Simulation summary

At the r²SCAN on r²SCAN+rVV10 geometries level, one He atom in a-TiSi₂O₆ (lowest-energy interstitial site of one cell, centre 2.98 Å from the nearest pristine host atom, shortest contact with the host He···O 2.98 Å) (remark: not checked against measurements; a learned potential made the glass) shows an energy of solution from the gas phase (negative if energetically favourable) of 0.00 eV.

According to optB88-vdW//rev-vdW-DF2, the reaction Rh(C2H4)2(acac)* → Rh(C2H4)2* + acac* on Rh(211) precovered with 4.5 Si per nm² (1.78 nm² cell, acac: acetylacetonate) (remark: the same calculation in rev-vdW-DF2 missed its lab check on clean surfaces' barriers) has an E_TS − E_IS, with the adsorbed reactant as initial state of 0.50 eV and an apparent activation energy relative to the gas-phase reactant of -2.40 eV.

At the r²SCAN ΔSCF level, a defect pair of a calcium substitutional on zirconium and a hydrogen interstitial defect in monoclinic ZrO₂ [P2₁/c] (charge -1, atom: O with 3 Zr at 2.10 to 2.21 Å and 1 Ca at 2.29 Å, 2.3 Å from the defect) (remark: such values missed their lab check) shows a ΔE_B(O 1s) relative to the same site in the perfect lattice of -0.58 eV, an O 1s core-level binding energy shift relative to the average over O sites in the perfect crystal of -0.36 eV, an initial-state term of ΔE_B(O 1s) (defective minus perfect crystal, same site) of -0.61 eV and a core-hole screening component of the oxygen 1s XPS chemical shift vs. the same crystallographic site in the defect-free crystal of 0.03 eV.

According to rev-vdW-DF2, the reaction IrH(PF3)4* → Ir(PF3)4* + H* on Ir(111) precovered with 1.9 PF3 per nm² (1.61 nm² cell) (remark: this method missed its lab check on clean surfaces' barriers; an adsorbed state may be short-lived; only a state on top of the layer, and a chemisorbed one may have been missed; no saddle, as the path falls straight to the products; further bonds break past the saddle) has a peak energy of the proposed reaction pathway with respect to the adsorbed reactant of 0.21 eV.

According to r2SCAN, a Zn atom (bonded to 5 O; 2.94 Å from the defect) at an O vacancy (charge 0; the missing O was bonded to 2 In, 1 Ga and 1 Zn; nearest metals Ga at 1.5 Å, In at 2.1 Å, In at 2.6 Å, Zn at 2.9 Å and Zn at 3.0 Å) in amorphous indium gallium zinc oxide with an atomic ratio of In:Ga:Zn = 3:2:1 (remark: not checked against measurements; a learned potential made the glass; with the core hole its sign may differ) has an initial-state contribution to the Zn 1s binding energy shift from the average over Zn atoms in the defect-free film of -0.17 eV and an initial-state Zn 1s core-level shift (CLS) from the same atom's binding energy in the pristine structure of -0.18 eV.

According to r2SCAN, C_O-H complex near the a-HfO₂/a-In₃GaZn₂O₈ interface (a-In₃GaZn₂O₈ side of interface 1, d = 2.5 Å) (remark: one site in one model; the passivant doesn't stay bonded at the defect; its depth differs with its charge; this method missed its lab check) has a relaxed O-H bond length, charge +7 of 0.974 angstrom, an ω_e of the O-H stretch, charge state +7 of 3606 cm⁻¹, an O-H stretching-mode wavenumber including anharmonicity, charge state +7 of 3407 cm⁻¹, a harmonic O–²H stretching frequency, charge state +7 of 2625 cm⁻¹ and an anharmonic O-deuterium stretching vibrational frequency in the +7 charge state of 2520 cm⁻¹.

According to PBEsol on r²SCAN+rVV10 geometries, a wurtzite Al₀.₆₇Sc₀.₃₃N(0001) thin-film capacitor with its top and bottom Pt(111) electrodes shorted together (8-cation-plane film, zigzag-chain ordered alloy, fcc Pt electrodes strained in-plane to match the film, sharp interfaces, single domain, Mo monolayer in place of the interfacial Pt plane of the top electrode, P directed away from the top interface) (remark: the same calculation in HSE06 missed its lab check; an electrode reconstructed) has a conduction-band offset from the electrode Fermi level (P away from the interface) of 0.58 eV, an electron injection barrier at the electrode to which the polarization points of 1.95 eV, a hole barrier height for polarization directed away from the interface of 2.35 eV and a Schottky barrier for holes Φ_Bp (P toward the contact) of 0.98 eV.

At the r²SCAN + T-matrix and Boltzmann transport level, Ni on Ga's site in α-Ga2O3 [R-3c] (charge -1, 2 unpaired electrons, no free-carrier scattering, averaged over directions) (remark: this method missed its lab check on dopants that give free carriers; the defect's scattering is probably a little low; leaves out scattering by the defect's spin or reorientation) shows a defect concentration for a 10% reduction in lattice thermal conductivity at 300 K of 7.7e+20 cm⁻³.

At the LAK with a full core hole on r²SCAN geometries level, an O atom (of a hydroxyl; neighbours In at 2.16 Å (which has 6 O), In at 2.22 Å (5 O), Zn at 2.28 Å (5 O); H at 0.964 Å; 0.96 Å from the defect) at interstitial H (charge +1; as a hydroxyl; nearest metals In at 2.7 Å, In at 2.8 Å, Zn at 2.8 Å, Zn at 2.8 Å and Ga at 3.1 Å) in amorphous In-Ga-Zn oxide (In:Ga:Zn = 2:1:3) (1 eV broadening, energy scale calibrated to ZnO's measured peak) (remark: such values missed their lab check; a learned potential made the glass; includes a lasting rearrangement of the glass) shows an E_onset (O K-edge, σ = 0.25 Mb) of 533.20 eV, a centroid energy of the O K-edge absorption spectrum between 528 and 548 eV of 539.19 eV, an energy position of peak 1 of 2 in the O K-edge X-ray absorption near-edge structure of 534.8 eV and a hν at the 2nd of 2 O K-edge absorption maxima of 539.9 eV.

According to r2SCAN, an added Ni atom in a-La₂Si₂O₇ (net charge +1, mean of per-cell minimum-energy sites) (remark: this method missed its lab check; a learned potential made the glass) has a nearest-neighbour distance from Ni of 1.85 angstrom.

At the r2SCAN level, zincblende ZnO with 4.17% Sn and 4.17% charge-compensating vacancies on the cation sublattice (unstressed, disorder represented by a single Zn₄₄Sn₂O₄₈ quasirandom cell) (remark: not checked against measurements) shows an energy relative to the wurtzite phase of 26.1 meV per formula unit.

At the r²SCAN+rVV10 level, the etch step (*Ge)2(*GeBr)GeBr + HF(g) → (*Ge)2(*GeBr)GeF + HBr(g) (HF replacing Br) on (2×1)-reconstructed Ge(100) surface with each dimer atom capped by a single Br (computational cell spanning 1.28 nm² in the surface plane) shows a Δμ_z per cell (TS − initial surface, z pointing out of the surface) of 0.04 e Å, a Hirshfeld atomic charge q(Ge) of the reacting atom at the TS of 0.17 e, a Hirshfeld atomic charge q(Br) of the reacting atom at the TS of -0.04 e, a Hirshfeld atomic charge q(F) of the reacting atom at the TS of -0.19 e, a Hirshfeld atomic charge q(H) of the reacting atom at the TS of 0.06 e and a change in supercell dipole along the outward surface normal, from the pre-reaction surface to the post-reaction surface free of gaseous products of -0.06 e Å.

At the PBEsol ΔSCF on r²SCAN+rVV10 geometries level, an O atom (bonded to H and C, and to 2 Ta of the surface) of intact adsorbed iPrOH on bare Ta(110) (coverage 0.81 per nm²) (remark: at best metastable, as a reacted form is lower) shows an O 1s BE (vs. E_F, one-point calibration to experiment) of 533.71 eV.

According to rev-vdW-DF2, CH2 adsorbed on Mo(110) precovered with 1.8 CH2CHCHCH2 per nm² (1.12 nm² cell) (remark: the layer has a lower arrangement that the search missed) has a q_Bader(ads) of -0.83 e, a Δφ on adsorption of -0.13 eV and a largest harmonic frequency of the adsorbed species of 2937 cm⁻¹.

At the r²SCAN+rVV10 level, the TiO₂-terminated (001) surface of tetragonal SrTiO₃, bare before adsorbing 5.0 HF per nm² (simulation cell with a 1.21 nm² cross-section parallel to the surface) (remark: a rebuilt layer, which a real surface needn't reach; from a provisional projection) shows a mean ICOHP(F–Sr) for added F with 2 Sr and 2 Ti neighbours of -0.65 eV, a ⟨ICOBI⟩_F–Sr bond order for added F with 2 Sr and 2 Ti neighbours of 0.06, a mean ICOHP of the F–Ti bonds of added F with 2 Sr and 2 Ti neighbors of -2.04 eV and a mean F-Ti bond order ICOBI for added F bonded to 2 Sr and 2 Ti of 0.21.

According to rev-vdW-DF2, the CH₃CH(CH₂)O adsorbate on the Si/Ti-terminated Ti₅Si₃(0001) facet (remark: this method missed its lab check; the program warned about an electronic state; some starts fell apart, so it may be short-lived) has a formation energy w.r.t. CH₄(g) + H₂O(g) + H₂(g) of -0.01 eV.

At the optB86b-vdW on r²SCAN geometries level, dissolved K in cubic AlRu [Pm3̄m] (chemical-potential range limited by precipitation of the pure elements or by vacancies forming spontaneously, without other compounds as competing phases) (remark: the same calculation in r2SCAN missed its lab check; may not be converged with the cell's size; this route is in doubt) shows a Ru-rich equilibrium activation enthalpy of diffusion via V_Ru, with its most stable site as the zero of energy of 3.45 eV and an equilibrium activation energy for diffusion by the Ru vacancy mechanism, relative to its most stable site (Al-rich limit) of 2.19 eV.

At the DD-r²SCAN level, a defect pair of a carbon-site vacancy and a hydrogen interstitial defect in 4H-SiC [P6₃mc] (at the k site of the C sublattice, magnetization 1 μB (charge state +2) and 0 μB (charge state +1), metastable geometry in charge state +2) (remark: one charge is never the lowest (negative U); such values missed their lab check) shows a FWHM at 0 K of the luminescence from electron capture by a centre of charge +2 of 0.44 eV.

At the ωB97M-V/SMD//B3LYP-D4 level, the hydrolytic cleavage of Si(CH₃)(OH)₂-OSi(OH)₃ (model cluster for low-k SiOCH) at its Si–O bond with the aid of NH₃ in aqueous medium (explicit solvation by 3 further H2O, 1 mol dm⁻³ etchant, by an associative mechanism) (remark: this method missed its lab check) shows a relative electronic energy of the pre-reactive complex (separated reactants set to zero) of -78.9 kJ mol⁻¹, a relative electronic energy of TS1 (Si–O bond forming, separated reactants = 0) of -14.8 kJ mol⁻¹, a relative electronic energy of the adduct intermediate (separated reactants set to zero) of -30.1 kJ mol⁻¹, a ΔE(TS2, Si–O cleavage) relative to separated reactants of -12.3 kJ mol⁻¹ and a product complex (PC) electronic energy relative to infinitely separated reactants of -54.6 kJ mol⁻¹.

At the rev-vdW-DF2 level, the elementary step *Si₂Cl₆ → *SiCl₂SiCl₃ + *Cl on tetragonal-phase MoSi₂(110) with mixed Mo/Si termination (remark: the barrier may be too low, as DFT didn't follow the whole path; it probably has a faster way to split) shows a chlorine-silicon distance in the activated complex (bond being broken) of 2.86 angstrom, an imaginary frequency of the transition state (magnitude, rigid slab) of 74 cm⁻¹, a net charge on the adsorbate at the saddle point (Bader partitioning) of -1.03 e and a ΔZPE‡ (forward) of -0.01 eV.

At the r²SCAN+rVV10 level, the etch step *Al + *NH2 + HF(g) → *Al-F + NH3(g) (HF turning NH2 into NH3; once the site has reacted with 1 HF) on AlN(10-10), with one OH on each top Al and one H on each top N (0.93 nm² cell) (remark: the surface is metastable, as it has a lower form) shows a ZPE correction to the reactant adsorption energy of 0.08 eV and a change in zero-point energy from isolated reactants to isolated products of 0.00 eV.

At the rev-vdW-DF2 level, one Sc atom filling a single Si vacancy 3.8 Å beneath the Co/Si-terminated (110) facet of CoSi₂ shows a h_Sc above the clean-surface top atomic plane of -3.68 angstrom, a Sc off-centering distance of 0.12 angstrom, a shortest Sc–Co distance of 2.42 angstrom, a shortest Sc–Si distance of 2.73 angstrom, an AIM atomic charge q_Sc of 1.32 e and a maximum relaxation distance of any host atom of 0.24 angstrom.

According to rev-vdW-DF2, SiHCl3 adsorbed on Si-terminated Mo3Si(110) precovered with 16.3 O per nm² (1.35 nm² cell) (remark: the surface itself rearranges; the layer rearranges into a lower form than its reference; the search may have missed a lower arrangement of the layer; may include a further rebuilding of the surface) has a d_max(Cl-Si) within the adsorbate of 2.06 angstrom and an intra-adsorbate Si–H bond length of 1.47 angstrom.

According to DD-RSH-CAM, an iridium substitutional on germanium in tetragonal GeSi₃ [P4̄m2] (ordered alloy) (remark: this method missed its lab check on levels) has an E_ZPL (hole capture, initial charge 0) of 0.44 eV, a reorganization energy for hole capture by the q = 0 defect of 0.13 eV, an average phonon energy ⟨ħω⟩ for hole trapping at a defect of charge 0 of 31 meV, a lower bound to the Huang-Rhys S factor for hole capture at a centre in charge state 0 of 4.2, a classical activation energy for non-radiative capture of a hole by the defect with charge 0 of 0.19 eV and an emission peak energy for radiative hole capture in charge state 0 of 0.31 eV.

At the B2GP-PLYP-D3(BJ)//ωB97X-D3(BJ) level, the gas-phase ion-pair formation e⁻ + PhNMe2 → Ph⁻ + NMe2⁺ (rearranged) + e⁻ (parent molecule: N,N-dimethylaniline) (remark: not checked against measurements) shows a thermochemical threshold at 0 K of 8.66 eV.

At the r2SCAN level, an O atom (bonded to 3 Zn; to 4 Zn without the defect; 3.89 Å from the defect) at interstitial H (charge +1; as a hydroxyl; nearest metals Zn at 2.2 Å, Zn at 2.3 Å, Zn at 2.4 Å, Zn at 2.5 Å and Zn at 2.6 Å) in amorphous In-Zn oxide (In:Zn = 1:5) (remark: not checked against measurements; a learned potential made the glass; without the cell's charged background, about 0.2 eV higher per unit of positive charge; with the core hole its sign may differ) shows an initial-state contribution to the O 1s binding energy shift from the average over O atoms in the defect-free film of -0.31 eV and an initial-state O 1s core-level shift (CLS) from the same atom's binding energy in the pristine structure of -0.67 eV.

According to HISS, an O vacancy with added N near the interface of amorphous Al2O3 on SnO(001) (2.7 Å into the SnO from interface 1) (remark: one site in one model; includes a wider rearrangement of the stack; a lower state of another sort isn't counted; not checked against measurements) has an energy of reaction for passivation, with the atomic chemical potential fixed by N₂ molecules and E_F at the centre of the SnO band gap (negative if energy is released) of 1.20 eV and a defect passivation reaction energy from NH₃ evolving 3/2 H₂, exothermic negative, E_F at midgap of SnO of 2.43 eV.

According to r²SCAN+rVV10, a surface F atom (bonded to Si of the adsorbate; level with the adsorbate-free surface's top heavy atom) beside reacted SiMe3Cl (split into C3H9Si (on F) and Cl (on Zn)) on fluorinated wurtzite ZnO(101̄0) with 11.9 F per nm² (surface coverage 0.75 nm⁻²) (remark: the surface is metastable, as it has a lower form; other products may be lower) has a F–Si bond length to the adsorbate of 1.67 angstrom.

According to r2SCAN, an O atom (neighbours Ga at 1.82 Å (which has 4 O), Ga at 1.89 Å (4 O), Zn at 2.00 Å (4 O)) in amorphous Ga-Zn oxide (Ga:Zn = 1:2) (defect-free, quenched sample 5) (remark: not checked against measurements; a learned potential made the glass) has an initial-state contribution to the O 1s binding energy shift from the average over O atoms in the defect-free film of 0.18 eV.

According to CCSD(T)//ωB97X-D3(BJ), gaseous Ge(iPr)Cl3 (name: trichloro(isopropyl)germane) (remark: not checked against measurements) has a vertical ionization potential of 10.79 eV, an IE_ad of 9.90 eV, an electron affinity E(optimized neutral) − E(optimized anion) of 1.13 eV and an anion VDE of 2.96 eV.

According to r²SCAN+rVV10, the reaction As-As + H2 → As-H + H-As of one molecule with one As-As bond in a-As₂Se₃ (one 2.54 Å As–As bond picked for a low transition state, attacked As bonded to 2 Se and 1 As, leaving As bonded to 2 Se and 1 As at 84° and 99° to the bond) (remark: a learned potential made the glass) has a ZPE correction to the energy of the unreacted molecule next to the bond (relative to the free gas and bare glass) of 0.07 eV and a zero-point energy correction to the reaction energy (relative to the free gas and the empty glass) of 0.14 eV.

According to ωB97X-D3(BJ), gaseous Co(CH3)Cp has a permanent electric dipole moment (μ) of 1.37 D.